Computed values

MoB4 (Immm) by MACE-MPA-0 (machine-learned potential) => ΔE_f -0.18 eV per atom
NaFeAs(100) surface (P4/nmm), t_film = 9.8 Å by DFT (PBE) (remark: doubtful) => DOS within ~0.2 eV of E_F 0.908 states/eV per atom
ferroelectric LiNbO3, neutral Li self-interstitial (Li_i), calculated in a cell of 40 atoms by DFT (r2SCAN) => calculated widest gap in the density of states around E_F 3.458 eV, calculated energy separation between the highest filled and lowest empty states 0.000 eV [observed: LiNbO3 (R3c): optical gap = 3.72 eV (single crystal, undoped)]
Heusler NbRu2Al(110) surface, t_film = 8.7 Å by optB88-vdW (remark: doubtful: it includes the strain energy of another functional's geometry) => E_surf 2.64 J m⁻²
HfSTe (P3m1), sheet, 2 layers by PBE+D3(BJ) => DOS within ~0.2 eV of E_F 0.223 states/eV per atom
WGeSi(001) surface (C2/m), t_film = 18.1 Å by DFT (PBE) (remark: doubtful: it includes the strain energy of another functional's geometry) => E_surf 1.18 J m⁻²
Si2CGe(11-20) surface (P3m1), t_film = 7.0 Å by RPBE => electron affinity χ 4.19 eV
ordered Al0.6In0.4As0.6Sb0.4 (Cm) by PBEsol+D3(BJ) => ΔE_f -0.16 eV per atom
In4Al2As5Sb (Cm) by r2SCAN+rVV10 => calculated widest gap in the density of states around E_F 0.565 eV, calculated energy separation between the highest filled and lowest empty states 0.565 eV
ZrTi2 (P6/mmm) by DFT (PBE) => DOS within ~0.4 eV of E_F 1.144 states/eV per atom
FeB-type MnB(001) surface, t_film = 6.1 Å by DFT-LDA (remark: doubtful: it includes the strain energy of another functional's geometry) => E_surf 3.86 J m⁻²
LaMnRuSi2(100) surface (I-4m2), t_film = 8.1 Å by WC => magnetic moment per atom 0.54 μB per atom
SrTe2(001) surface (Pa-3), t_film = 7.9 Å by DFT (PBE) => calculated E_g 1.59 eV
V4SnGe3H4 (P-6m2) by MACE-MPA-0 (machine-learned potential) (remark: doubtful: it relaxed to a cell whose proportions differ from the given one's by over 8%) => ΔE_f -0.13 eV per atom
MoSSe (P-6m2), P replacing Se (PSe) (site 1 of 2), on 1 of 12 sublattice sites by PBE+D3(BJ) => a-axis lattice constant 3.214 Å, unit cell dimension c 24.50 Å, average distance from the impurity site to the 3 nearest atoms 2.408 Å, change in average atomic volume -1.130 %
Ga3Al3As2Sb4 (P1), Sn replacing Sb (SnSb) (site 2 of 4), on 1 of 8 sublattice sites by MACE-MPA-0+D3(BJ) (machine-learned potential) => substitution energy E_sub 0.70 eV